First-principles data

r²SCAN+D3(BJ) predicts that HfZrSe2Te2 [P-3m1] has a heat of formation of -1.29 eV per atom.